Computed values

With r²SCAN, we obtain for an H atom (of a hydroxyl; nearest O at 0.972 and 1.91 Å; its O has Zn at 1.94 Å (which has 4 O), In at 2.09 Å (5 O)) at interstitial H (charge +1; as a hydroxyl; nearest metals In at 2.6 Å, Ga at 2.7 Å, Zn at 2.7 Å, Zn at 2.8 Å and Ga at 3.0 Å) in InGaZnO4 (amorphous) (remark: such values missed their lab check, which had only other elements; a learned potential made the glass) a NQCC C_Q for ²H of 0.271 MHz and an electric field gradient asymmetry parameter of 0.04.
Calculations on the gas-phase reaction GeH3(NMe2) → GeH4 + MeN=CH2 with CCSD(T)//PBE0-D3(BJ) (remark: not checked against measurements) yield a reaction enthalpy change, ΔH_rxn (298 K) of 86.2 kJ mol⁻¹.
Calculations on the bond scission of adsorbed MoI2 that gives MoI* and I* on molybdenum (110) with rev-vdW-DF2 (remark: this method missed its lab check; a bond is so stretched that an adsorbate may be little more than its pieces) yield an activation energy from the adsorbed reactant of 0.42 eV.
With r²SCAN, we obtain for interstitial C in Pt (space group Fm-3m) (most stable site, C next to 4 Pt) (remark: run without spin, though r2SCAN would give the crystal moments; rough, from a coarse k-mesh) a relaxation volume of 12.1 Å³.
Calculations on the oxygen interstitial in ordered InAs0.25P0.75 (space group P-43m, #215) (an ordered alloy, with the pure elements as reservoirs) with r2SCAN+rVV10 with HSE06 band edges (remark: a lower state may be missing; not checked against measurements) yield a defect formation energy at mid-gap of -1.38 eV and a ground-state defect charge for E_F − E_V = E_g/2 of 0.00 e.
Calculations on bulk InP (F-43m) in which 3.12% of the indium sites are occupied by germanium (impurity density 6.1×10²⁰ cm⁻³) (periodic array of neutral dopants, at the undoped r2SCAN+rVV10 lattice, no spin-orbit coupling) with r²SCAN (remark: not checked against measurements; its carriers are neither clearly free nor bound; the conduction band edge is ill-defined) yield a shift with doping of the lowest-lying state of the split conduction band minimum (CBM) of -0.228 eV, an unfolding weight of the lowest-energy CBM sublevel of 74 %, an energy shift on doping of the second-lowest component of the split conduction band minimum of 0.358 eV and a spectral weight of the second-lowest level formed by splitting of the conduction band edge E_c of 24 %.
Calculations on the gas-phase reaction AlHI2⁻ → AlHI + I⁻ with ωB97M-V//ωB97X-D3(BJ) (remark: not checked against measurements) yield a 0 K dissociation energy of 1.80 eV.
Calculations on one Kr atom in standard-density a-SiO2 network prepared by the bond-switch technique with r2SCAN on r2SCAN+rVV10 geometries (remark: the same calculation in r2SCAN+rVV10 missed its lab check on average over such films; the glass is a bond-switching model) yield an overall permeation barrier along the optimal minimum-energy path (MEP) through the glass, referenced to the isolated gas species (5-cell median) of 1.79 eV and a median E_a for diffusion (highest transition state on the easiest route through the glass vs. the most stable site, n = 5 cells) of 1.74 eV.
Calculations on gaseous SbCl2(OMe) (name: dichloro(methoxo)antimony) with binary-encounter-Bethe (BEB) theory on Hartree-Fock orbitals with an ωB97M-V threshold (remark: not checked against measurements) yield a k_ion (Maxwellian electrons, k_BT = 2 eV) of 2.2e-16 m³/s, a k_ion (Maxwellian electrons, k_BT = 3 eV) of 2.2e-15 m³/s, a k_ion (Maxwellian electrons, k_BT = 5 eV) of 1.6e-14 m³/s and a k_ion (Maxwellian electrons, k_BT = 10 eV) of 9.2e-14 m³/s.
With r2SCAN+rVV10, we obtain for one Co atom on free-standing monolayer 1T-SnS2 with two S vacancies, one in each face and as close as they can be (where it lands) (remark: this method missed its lab check) a perpendicular distance from the mid-plane of the sheet of 0.85 Å.
With LAK on r2SCAN geometries, we obtain for an O vacancy holding two H (charge +1; as two H on metals; the missing O was bonded to 1 In and 2 Ga; nearest metals Ga at 1.8 Å, In at 2.4 Å, In at 3.1 Å, Ga at 3.3 Å and Ga at 3.4 Å) in a-InGaO (In:Ga = 1:2) (remark: not checked against measurements; a learned potential made the glass; this form is never the stable one in HSE06) an rms width of the whole ESR spectrum from In, Ga and H hyperfine coupling of 21.4 mT, an rms EPR linewidth ΔB_rms (whole pattern, In, Ga and H hyperfine structure, top-contributing nucleus left out) of 15.8 mT and a normalized participation ratio of the spin density (~180-atom cell) of 0.016.
With rev-vdW-DF2//PBE0-D3(BJ), we obtain for the gas-phase reaction Al(N(CH3)2)2Br → AlH(N(CH3)2)Br + CH3NCH2 (remark: the same calculation in ωB97M-V missed its lab check on main-group barriers) an Eyring activation enthalpy at 298 K (single step) of 152.6 kJ mol⁻¹.
With HSE, we obtain for a substitutional molybdenum impurity at the aluminum site in sapphire (Al2O3) (remark: less sure for a partly filled d or f shell; a charge may not be stable; the host's gap may be too narrow) a (1−/2−) defect level above the top of the valence band of 7.72 eV, a (1−/2−) defect level below the bottom of the conduction band of 0.39 eV, a (2−/3−) defect level above the top of the valence band of 7.88 eV and a (2−/3−) defect level below the bottom of the conduction band of 0.23 eV.
Calculations on NH2 dissociation to NH + H on Rh(111) with 6.0 preadsorbed NH per nm² (1.01 nm² cell) with optB88-vdW//rev-vdW-DF2 (remark: the same calculation in rev-vdW-DF2 missed its lab check on clean surfaces' barriers) yield an activation energy from the adsorbed reactant of 1.39 eV, a reverse barrier referenced to the products adsorbed separately of 1.26 eV and a transition-state energy relative to that on the clean surface, both referenced to the gas phase of 0.87 eV.
Calculations on the gas-phase dissociation IrBr3 → IrBr2 + Br with B2GP-PLYP-D3(BJ)//ωB97X-D3(BJ) (remark: not checked against measurements) yield a BDE at 0 K of 2.18 eV.
With RPBE, we obtain for N at the Σ27(115)[1-10] STGB in fcc Cu (one solute atom per 1.00 nm²) (remark: the same calculation in r2SCAN missed its lab check) an E_seg at the most stable segregation site, relative to an interstitial site in bulk Cu (negative if bound) of -0.49 eV.
With GGA-PBEsol, we obtain for a supported Ru_5 cluster on bare MgO(100) (lowest form found, unreacted with the surface) (remark: the same calculation in r2SCAN+rVV10 missed its lab check) an energy gain per atom on clustering of isolated adatoms (positive if clustering is favorable) of 2.99 eV, an energy cost of splitting off one atom as an isolated adatom of 4.32 eV, an energy per atom relative to the bulk metal of 3.10 eV, a per-atom atomization energy of the supported cluster, to free atoms and the bare surface of 4.67 eV and a splitting energy into 3-atom + 2-atom adsorbed clusters of 5.41 eV.
Calculations on an In atom (neighbours O at 2.05, 2.09, 2.13, 2.31 and 2.45 Å; nearest metal Zn at 2.96 Å; 5.03 Å from the defect) at an O vacancy (charge +1; the missing O was bonded to 2 In and 2 Zn; nearest metals In at 1.8 Å, Zn at 2.3 Å, In at 2.6 Å, Zn at 3.2 Å and Zn at 3.3 Å) in a-InZnO (In:Zn = 1:3) with HSE06 on r2SCAN geometries (remark: not checked against measurements; a learned potential made the glass; it may ionize in a larger cell; this method's Ga and In couplings were 30 to 70% too small in two measured radicals; the isotropic part lacks core polarization; this form is never the stable one in HSE06) yield an isotropic ¹¹⁵In HFCC of 60.5 MHz, a principal hyperfine parameter A_ii of ¹¹⁵In (smallest in magnitude) of 58.9 MHz, a ¹¹⁵In hyperfine coupling tensor principal component (intermediate in magnitude) of 59.3 MHz and a ¹¹⁵In HFCC (largest-magnitude principal component) of 63.2 MHz.
With scalar-relativistic r2SCAN, we obtain for an isolated system of one neutral cesium atom and one neutral rhenium atom (lowest electronic state found, the interaction energy over the bare nuclei's repulsion) (remark: not checked against measurements) a screening function χ at an internuclear separation of 0.4 Å of 0.0586, a screening function χ at an internuclear separation of 0.45 Å of 0.0457, a screening function χ at an internuclear separation of 0.5 Å of 0.0365, a screening function χ at an internuclear separation of 0.6 Å of 0.0242, a screening function χ at an internuclear separation of 0.7 Å of 0.0163 and a screening function χ at an internuclear separation of 0.8 Å of 0.0111.
Calculations on the Co(CH3N(CH3)CH2CHN(CH3)CH3)Cl2 adsorbate on the Si-terminated CoSi2(111) slab with rev-vdW-DF2 (remark: a bond is so stretched that an adsorbate may be little more than its pieces; some starts fell apart, so it may be short-lived) yield a C–C bond length in the adsorbate of 1.53 Å and a Co-Cl bond length of the adsorbed species of 2.43 Å.
Calculations on the Se(SiH3)⁺ + SiH3 + 2e⁻ channel in electron ionization of gas-phase Se(SiH3)2 with B2GP-PLYP-D3(BJ)//ωB97X-D3(BJ) (remark: not checked against measurements) yield a thermochemical threshold at 0 K of 12.30 eV.
Calculations on the removal of one oxygen atom from an isolated WOI2 molecule to leave WI2 with PBE0-D3(BJ)//ωB97X-D3(BJ) (remark: not checked against measurements) yield a BDE at 0 K of 7.46 eV.
With r²SCAN, we obtain for a pair made of the hydrogen interstitial and a substitutional sulfur impurity at the oxygen site in baddeleyite-type HfO2 (charge +1, at a 3-fold site of O, C1 symmetry, local vibrational mode: the highest of 2, mainly a stretch of O-H) a change in harmonic wavenumber upon deuteration at the defect's H site of -971.9 cm⁻¹, a harmonic H/D frequency ratio with the defect's H replaced by D of 1.376 and a ¹⁶O → ¹⁸O isotope shift of the harmonic frequency for an O atom 0.97 Å from the defect H atom of -10.9 cm⁻¹.
Calculations on monoclinic (P21/c) Hf0.5Zr0.5O2 with N on 3.12% of the anion sites and compensating vacancies on 1.56% of the O sites (stress-free, one quasi-random Hf16Zr16O61N2 cell) with GGA-PBEsol yield an average low-frequency dielectric constant at constant strain of 19.4, a smallest principal static relative permittivity, strain-clamped of 16.4, an intermediate principal low-frequency dielectric constant at constant strain, ionic plus electronic of 20.2 and a largest eigenvalue of the static dielectric tensor at fixed strain of 21.6.